First-principles data

Calculations on ZrGe$_{2}$ (P6$_{2}$22, #180) with PBEsol yield a density of states within about 0.4 eV of the Fermi level of 0.435 states/eV per atom.
With PBEsol, we obtain for Pd substituting for Zn in ZnV2O4 (I41/amd) (1 in 4) (remark: not the ground state) a density of states within about 0.4 eV of the Fermi level of 0.661 states/eV per atom, a spin polarisation near the Fermi level of 76.03 %, a net spin moment of the cell of 13.64 μB and a largest spin moment on one atom of 1.427 μB.
Calculations on the point defect Cl$_{O}$ in Rb$_{2}$AcOsO$_{6}$ (Fm$\bar{3}$m, #225) (4.17% Cl) with r²SCAN yield a density of states within about 0.4 eV of the Fermi level of 0.525 states/eV per atom.
With r2SCAN+D3(BJ)-ATM, we obtain for the point defect Re$_{Cu}$ in Ba$_{2}$CuO$_{3}$ (Immm, #71) (1 in 5) a density of states within about 0.4 eV of the Fermi level of 0.168 states/eV per atom, a spin polarisation near the Fermi level of 16.80 %, a net spin moment of the cell of 1.005 μB and a largest spin moment on one atom of 0.438 μB.
Calculations on the neutral point defect V$_{Cu}$ (site 2 of 3) in LaNi$_{6}$Cu$_{6}$ (C2/m, #12) (26-atom cell) with HSE06 yield a density of states within about 0.4 eV of the Fermi level of 0.395 states/eV per atom.
Calculations on the point defect Hf$_{Ta}$ in Ta$_{2}$Pt (I4/mcm, #140) (1 in 16) with PBEsol yield a density of states within about 0.4 eV of the Fermi level of 0.766 states/eV per atom.
With vdW-DF3-opt2, we obtain for a neutral Sc vacancy in Sc2IrCu (Fm-3m) (32-atom cell) a density of states within about 0.4 eV of the Fermi level of 0.616 states/eV per atom.
With HSEsol, we obtain for the neutral point defect In$_{i}$ in La$_{6}$In$_{2}$C (Fm$\bar{3}$m, #225) (36-atom cell) a density of states within about 0.4 eV of the Fermi level of 0.707 states/eV per atom.
With r2SCAN+SOC, we obtain for La$_{2}$Pt$_{4}$Ga$_{3}$Si (C222, #21) a density of states within about 0.4 eV of the Fermi level of 0.489 states/eV per atom.
With r²SCAN, we obtain for TiTaC$_{2}$ (R$\bar{3}$m, #166) a density of states within about 0.4 eV of the Fermi level of 0.259 states/eV per atom.
Calculations on the point defect Ag$_{Cu}$ in CuAl$_{7}$ (P4/mmm, #123) (1 in 8) with r2SCAN+rVV10 yield a density of states within about 0.4 eV of the Fermi level of 0.341 states/eV per atom.
With r2SCAN+SOC, we obtain for the point defect Cu$_{Zn}$ (6-fold site) in SrZn$_{5}$ (P6/mmm, #191) (1 in 30) a density of states within about 0.4 eV of the Fermi level of 0.375 states/eV per atom.
With LDA, we obtain for the point defect Pb$_{Si}$ (site 1 of 8) in GeSi$_{8}$C (R3m, #160) (1 in 32) a density of states within about 0.4 eV of the Fermi level of 0.107 states/eV per atom.
With LAK, we obtain for Sc3SiS2 (Immm) a density of states within about 0.4 eV of the Fermi level of 0.298 states/eV per atom.
With PBEsol, we obtain for the point defect Ti$_{W}$ in TaWMo$_{3}$N$_{5}$ (P3m1, #156) (1 in 4) a density of states within about 0.4 eV of the Fermi level of 0.457 states/eV per atom.
Calculations on Sc$_{3}$RuGa$_{2}$Al$_{3}$ (P$\bar{6}$2m, #189) with r2SCAN+SOC yield a density of states within about 0.4 eV of the Fermi level of 0.517 states/eV per atom.
With HISS, we obtain for the point defect Ge$_{Ga}$ (site 1 of 2) in Mn$_{5}$ZnGa$_{4}$ (P4/mmm, #123) (25% Ge) a density of states within about 0.4 eV of the Fermi level of 0.278 states/eV per atom, a spin polarisation near the Fermi level of -11.40 %, a net spin moment of the cell of 21.21 μB and a largest spin moment on one atom of 4.462 μB.
Calculations on Pt substituting for Ag (14-fold site) in La4PdAg3 (P4/mmm) (1 in 12) with SG4 yield a density of states within about 0.4 eV of the Fermi level of 0.986 states/eV per atom.
Calculations on HfTiNb$_{2}$Ge$_{2}$ (Fmm2, #42) with PBEsol yield a density of states within about 0.4 eV of the Fermi level of 0.546 states/eV per atom.
Calculations on a neutral P-on-Se antisite in ScZrPSe (R3m) (52-atom cell) with HSEsol yield a density of states within about 0.4 eV of the Fermi level of 0.251 states/eV per atom.
With LDA, we obtain for La2ZrRh4Sb3 (P-4m2) a density of states within about 0.4 eV of the Fermi level of 0.752 states/eV per atom.
With HSE06, we obtain for the point defect Pb$_{Ga}$ in TiCoPdGa (I$\bar{4}$m2, #119) (1 in 8) a density of states within about 0.4 eV of the Fermi level of 0.429 states/eV per atom.
Calculations on the neutral point defect V$_{Sn}$ (site 3 of 4) in Sn$_{4}$SiGe$_{5}$ (Cm, #8) (30-atom cell) with PBEsol yield a density of states within about 0.4 eV of the Fermi level of 0.243 states/eV per atom.
With HISS, we obtain for MgFe$_{6}$P$_{4}$ (P$\bar{6}$m2, #187) a density of states within about 0.4 eV of the Fermi level of 0.176 states/eV per atom, a shear modulus (Hill average) of 168.9 GPa, a Young's modulus (Hill average) of 414.2 GPa, an elastic constant C11 of 478.7 GPa, an elastic constant C12 of 126.0 GPa and an elastic constant C13 of 155.2 GPa.
With PBEsol, we obtain for the neutral point defect V$_{La}$ (site 1 of 2) in La$_{2}$Pd$_{2}$PAsO$_{2}$ (P4mm, #99) (32-atom cell) a density of states within about 0.4 eV of the Fermi level of 0.341 states/eV per atom.
Calculations on TaNb$_{5}$Ru$_{6}$ (Immm, #71) with r2SCAN+SOC yield a density of states within about 0.4 eV of the Fermi level of 0.666 states/eV per atom.
With HSE06, we obtain for Pb substituting for Bi in Sc4ZrNi2Bi (Fmmm) (1 in 4) a density of states within about 0.4 eV of the Fermi level of 0.651 states/eV per atom.
With LDA, we obtain for Si substituting for C in TiNbGaC (P-6m2) (25% Si) a density of states within about 0.4 eV of the Fermi level of 0.456 states/eV per atom.
Calculations on the point defect Hg$_{Au}$ in L12 Au$_{3}$Cu (16.7% Hg) with HSE06 yield a density of states within about 0.4 eV of the Fermi level of 0.245 states/eV per atom.
With r²SCAN, we obtain for the point defect Pt$_{Fe}$ in ZrFeCo$_{4}$ (F$\bar{4}$3m, #216) (1 in 4) a density of states within about 0.4 eV of the Fermi level of 0.953 states/eV per atom, a spin polarisation near the Fermi level of -57.86 %, a net spin moment of the cell of 32.79 μB and a largest spin moment on one atom of 3.150 μB.
With r²SCAN, we obtain for the point defect Bi$_{Zr}$ in ordered ReO3-type FeZrF$_{6}$ (1 in 4) a density of states within about 0.4 eV of the Fermi level of 0.174 states/eV per atom, a spin polarisation near the Fermi level of -100 %, a net spin moment of the cell of 17 μB and a largest spin moment on one atom of 3.731 μB.
With r²SCAN, we obtain for Ba2TiTaO6 (Fm-3m) (remark: doubtful) a density of states within about 0.4 eV of the Fermi level of 0.233 states/eV per atom.